Computed values

Crystal & Case & Functional & Remark & ¹⁷O quadrupole coupling constant (C_Q) [MHz] & Electric field gradient asymmetry parameter \\
\hline
amorphous indium-zinc oxide (1:1 In:Zn) & O atom (bonded to 2 In and 2 Zn at 1.91 to 2.28 Å), defect-free, quenched sample 2 & DFT (r2SCAN) & such values missed their lab check; a learned potential made the glass & -2.57 & 0.87 \\
low-density a-InGaZnO4 model with ρ = 5.53 g·cm⁻³ & O atom (bonded to 2 In and 1 Ga; 3.23 Å from the defect) at an O vacancy holding one H (charge +1; as H on metal; the missing O was bonded to 1 In, 1 Ga and 1 Zn; nearest metals Ga at 1.7 Å, Zn at 2.0 Å, In at 2.3 Å, Ga at 2.8 Å and Ga at 3.3 Å) & DFT (r2SCAN) & such values missed their lab check; a learned potential made the glass; includes a lasting rearrangement of the glass & 5.30 & 0.42 \\